First-principles data

We ran DFT (PBEsol) on KZrF5 in Immm (remark: without LO-TO splitting) and found that its highest-frequency Γ mode without LO–TO splitting is 591 cm⁻¹.